Computed values

We ran r²SCAN on a Zn atom (bonded to 5 O and 1 H; to 5 O without the defect; 1.82 Å from the defect) at interstitial H (charge -1; as H on metal; nearest metals Zn at 1.6 Å, Zn at 1.8 Å, Ga at 3.0 Å, Zn at 3.4 Å and Zn at 3.4 Å) in melt-quenched amorphous InGaZnO$_4$ (quench rate 3 K/ps) (remark: not checked against measurements; a learned potential made the glass; usually not the lowest form at this charge; includes a lasting rearrangement of the glass; without the cell's charged background, about 0.2 eV higher per unit of positive charge; with the core hole its sign may differ) and found that its initial-state Zn 1s binding energy relative to the average for zinc in the defect-free film is 0.02 eV and its ΔE$_B$(Zn 1s, initial state) with respect to the same site in the defect-free cell is 0.11 eV.